Simulation summary

rev-vdW-DF2 predicts that the reaction Ru(acac)3(g) + 12 O2(g) → Ru(s) + 15 CO2(g) + 21/2 H2(g) (acac: acetylacetonate) (remark: this method missed its lab check, putting depositions too far uphill) has a ΔEel for the reaction of -45.52 eV, a reaction free energy at 200 °C with each gas at 1 bar of -54.44 eV, a reaction free energy at 300 °C with each gas at 1 bar of -55.93 eV and a reaction free energy at 400 °C with each gas at 1 bar of -57.45 eV.
optB88-vdW//rev-vdW-DF2 predicts that the reaction Mo(N(CH3)2)4(g) + 4 H2(g) → Mo(s) + 2 N2(g) + 8 CH4(g) (remark: this method missed its lab check, putting depositions too far uphill) has a ΔEel for the reaction of -5.74 eV, a reaction free energy at 200 °C with each gas at 1 bar of -9.19 eV, a reaction free energy at 300 °C with each gas at 1 bar of -9.93 eV and a reaction free energy at 400 °C with each gas at 1 bar of -10.65 eV.
optB88-vdW//rev-vdW-DF2 predicts that the reaction Ti(N(CH3)2)3Cp(g) + 2 SiH3N(CH3)2(g) → TiSi2(s) + 5 CH3NCH2(g) + 5/2 C2H4(g) + 3 H2(g) (remark: this method missed its lab check, putting depositions too far uphill) has a ΔEel for the reaction of 7.14 eV, a reaction free energy at 200 °C with each gas at 1 bar of 1.29 eV, a reaction free energy at 300 °C with each gas at 1 bar of 0.22 eV and a reaction free energy at 400 °C with each gas at 1 bar of -0.86 eV.
r²SCAN+rVV10//rev-vdW-DF2 gives the reaction IrCl(CO)3(g) + 1/2 SiH4(g) → Ir(s) + 1/2 SiCl2(g) + 3 CO(g) + H2(g) (remark: this method missed its lab check, putting depositions too far uphill) a ΔEel for the reaction of 2.07 eV, a reaction free energy at 200 °C with each gas at 1 bar of -0.05 eV, a reaction free energy at 300 °C with each gas at 1 bar of -0.45 eV and a reaction free energy at 400 °C with each gas at 1 bar of -0.85 eV.
r²SCAN+rVV10//rev-vdW-DF2 gives the gas-to-solid reaction forming one MoSi₂(s) from MoCl₄(g) and 8 SiH₃Cl(g), with 6 SiCl₂(g) and 12 H₂(g) as by-products (remark: this method missed its lab check, putting depositions too far uphill) a ΔEel for the reaction of 5.83 eV, a reaction free energy at 200 °C with each gas at 1 bar of 0.10 eV, a reaction free energy at 300 °C with each gas at 1 bar of -0.95 eV and a reaction free energy at 400 °C with each gas at 1 bar of -2.02 eV.
rev-vdW-DF2 predicts that the reaction Al(CH3CH(CH2)CH3)3(g) + Co(EtCp)2(g) → CoAl(s) + 2 cyclo[C(CHCH3)CHCHCHCH](g) + CH3CH(CH3)CH3(g) + 2 CH3C(CH2)CH3(g) + 3/2 H2(g) (remark: this method missed its lab check, putting depositions too far uphill) has a ΔEel for the reaction of 1.49 eV, a reaction free energy at 200 °C with each gas at 1 bar of -2.19 eV, a reaction free energy at 300 °C with each gas at 1 bar of -2.86 eV and a reaction free energy at 400 °C with each gas at 1 bar of -3.52 eV.
RPBE//rev-vdW-DF2 gives the reaction 1/2 [RhCl(CO)2]2(g) + 3/2 [Al(CH3)2Cl]2(g) + 2 H2(g) → RhAl(s) + 2 Al(CH3)Cl2(g) + 2 CO(g) + 4 CH4(g) (remark: this method missed its lab check, putting depositions too far uphill) a ΔEel for the reaction of -2.65 eV, a reaction free energy at 200 °C with each gas at 1 bar of -5.10 eV, a reaction free energy at 300 °C with each gas at 1 bar of -5.63 eV and a reaction free energy at 400 °C with each gas at 1 bar of -6.14 eV.
RPBE//rev-vdW-DF2 gives the reaction WCl₅(g) + 13/2 SiHCl₃(g) → WSi₂(s) + 9/2 SiCl₄(g) + 13/2 HCl(g) (remark: this method missed its lab check, putting depositions too far uphill) a ΔEel for the reaction of 1.15 eV, a reaction free energy at 200 °C with each gas at 1 bar of -0.57 eV, a reaction free energy at 300 °C with each gas at 1 bar of -0.90 eV and a reaction free energy at 400 °C with each gas at 1 bar of -1.24 eV.